{"formula": "AsMnO₆V", "sg": "P3̄1c", "xc": "r2SCAN+U", "electron occupation of the 3d subshell per manganese atom": 5.1, "barycentre of the filled part of the Mn 3d band referenced to the valence band edge Ev [eV]": -2.56, "electron occupation of the 3d subshell per vanadium atom": 2.8, "barycentre of the filled part of the V 3d band referenced to the valence band edge Ev [eV]": -4.65, "electron occupation of the 4s subshell per arsenic atom": 0.6, "barycentre of the filled part of the As 4s band referenced to the valence band edge Ev [eV]": -10.33}
{"formula": "Al₄MgNi₁₅", "sg": "P4/mmm", "xc": "r2SCAN", "mean Bader charge on magnesium atoms [e]": 1.59, "mean Bader charge on nickel atoms [e]": -0.65, "mean Bader charge on aluminum atoms [e]": 2.04}
{"formula": "AsSr₂", "sg": "Pnnm", "xc": "r2SCAN+rVV10", "electron occupation of the 4s subshell per arsenic atom": 1.8, "occupied As 4s band centre relative to EF [eV]": -10.20, "electron occupation of the 4p subshell per arsenic atom": 5.0, "occupied As 4p band centre relative to EF [eV]": -2.15}
{"formula": "La₄Rh₃", "sg": "I4̄3d", "xc": "r2SCAN", "G-modulus [GPa]": 17.3, "elastic modulus [GPa]": 47.5, "Poisson's ratio": 0.37, "mass per unit volume [g/cc]": 7.90, "inverse volume compressibility [GPa]": 60.8, "universal anisotropy index A^U": 0.41}
{"formula": "Nb5PdAu4", "sg": "P4/mmm", "xc": "r2SCAN", "reflectance (λ = 450 nm) [%]": 50, "reflectance (λ = 550 nm) [%]": 57, "reflectance (λ = 633 nm) [%]": 61, "reflectance (λ = 650 nm) [%]": 62}
{"formula": "Ca₃Hf₂N₆Zr", "sg": "C2/m", "xc": "r2SCAN", "incompressibility [GPa]": 179}
{"formula": "SrIrF₆·2H₂O", "sg": "P2₁/c", "xc": "r2SCAN", "elastic modulus c46 [GPa]": 0.0}
{"formula": "BBiPd₃", "sg": "Pm3̄m", "xc": "r2SCAN", "EFG tensor eigenvalue Vzz for Pd [×10²¹ V/m²]": -2.10, "ηQ(Pd)": 0.00, "magnitude of the Pd quadrupole coupling constant [MHz]": 33.6, "Pd NQR frequency ν_NQR (highest line) [MHz]": 10.1, "EFG tensor eigenvalue Vzz for B [×10²¹ V/m²]": 0.00, "EFG tensor eigenvalue Vzz for Bi [×10²¹ V/m²]": 0.00}
{"formula": "F₆HfNaRb", "sg": "P3̄1c", "xc": "r2SCAN", "incompressibility [GPa]": 22}
{"formula": "C₁₀H₁₀S₈", "sg": "P1̄", "xc": "r2SCAN+rVV10", "V/N [Å³ per atom]": 13.3}
{"formula": "Li2TlCoO4", "sg": "I-42m", "xc": "r2SCAN+U", "V/N [Å³ per atom]": 11.8}
{"formula": "PbAc3Ga5O14", "sg": "P321", "xc": "r2SCAN", "formation energy from the elements [eV per atom]": -2.54}
{"formula": "MgTiTeO6", "sg": "P-31c", "xc": "r2SCAN shifted to the HSE06 gap", "ordinary refractive index at 589 nm": 2.11, "c-axis refractive index at 589 nm": 1.93}
{"formula": "CaGa2Al4", "sg": "Cmmm", "xc": "r2SCAN", "nearest-neighbour spacing d(Ga–Ga) [Å]": 2.50, "Ga–Al nearest-neighbor distance [Å]": 2.61, "Ca–Ga nearest-neighbor distance [Å]": 3.19}
{"formula": "CeMnO₆Pb₂", "sg": "C2/m", "xc": "r2SCAN+U shifted to the HSE06 gap", "c-axis refractive index at 589 nm": 2.70, "real part of the refractive index for E ∥ b at 589 nm": 2.71, "refractive index at 589 nm normal to the bc plane": 2.85}
{"formula": "CDyFe₂Si", "sg": "Cmcm", "xc": "r2SCAN", "remark": "4f moments left out", "relative change in magnetic moment per unit volumetric strain, (dM/M)/(dV/V)": 1.71, "inverse volume compressibility [GPa]": 143}